{"formula": "SrPdAl₃", "sg": "I4mm", "xc": "HSE06", "computed band gap [eV]": 0.00}